Calculated properties

formula; symmetry; case; functional; remark; result
Sr₂Zn₇Al; P4̄m2; -; DFT (PBEsol); doubtful: it relaxed to a cell whose proportions differ from the given one's by over 8%; density of states within about 0.4 eV of the Fermi energy 0.474 states/eV per atom
TiSi₂; P2₁/m; -; DFT (LDA); -; density of states within about 0.4 eV of the Fermi energy 0.287 states/eV per atom
TiS; P-6m2; V substituting for Ti, 1 in 18; DFT (PBEsol); -; density of states within about 0.4 eV of the Fermi energy 0.344 states/eV per atom
(101̄0) MgY₂S₃ surface; P3̄m1; 9.8 Å film; DFT (PBEsol); doubtful; density of states within about 0.2 eV of the Fermi energy 0.473 states/eV per atom